First-principles data

Compound	Symmetry	Functional	Result
Mg₂In₄Se₃S₅	Cm, No. 8	DD-r2SCANH with spin-orbit coupling	offset of the lowest direct gap above the band gap computed with DD-r²SCANH 0.00 eV
KMgP₇	P3₁, No. 144	r2SCAN	E_f -0.34 eV per atom
Hg3V2O6	C2/m	r2SCAN	E_f -1.71 eV per atom
FeVO4	C2/m	a learned potential, harmonic, on a structure that the potential relaxed and DFT didn't	MLIP-predicted lowest ω_opt(Γ) (< 0 if imaginary) 76 1/cm; MLIP highest zone-center phonon frequency without the non-analytical correction 931 1/cm; phonon ω_min over cell-doubling q (ML potential, < 0 if imaginary) 58 1/cm; MLIP minimum phonon frequency ω_min (negative if imaginary, otherwise 0) 0 1/cm; MLIP maximum phonon frequency 1007 1/cm; first moment of the normalised phonon DOS from a machine-learned potential 393 1/cm
LaAlN₂	P2₁/c, No. 14	HSEsol, of the electrons alone, at long wavelengths	refractive index 2.419; Δn 0.034
PbTa₂O₆ (lead metatantalate)	R3̄m, No. 166	r2SCAN	atomic volume 13.6 Å3/atom
RhBe2Al	Fm-3m	r2SCAN	atomic volume 10.9 Å3/atom
LaRh2Be3	P6/mmm	LDA	E_f -0.41 eV per atom
Si₄P₄SeS	Cm, No. 8	r2SCAN	bulk elastic modulus 49 GPa
ZrNb₁₃N	P4/mmm, No. 123	r2SCAN	density 8.42 g cm⁻³; energy relative to competing phases 6 meV/atom; cohesive energy Ec 6.53 eV per atom; density of states at the Fermi energy 1.25 per eV per atom
Al₂C	R3̄m, No. 166	r2SCAN+D4	G 78 GPa; E 195 GPa
Be3V2O8	C2	r2SCAN	E_f -2.62 eV per atom